SrNiGe2 in Cmcm was studied in r²SCAN, where its formation energy equals -0.55 eV/atom.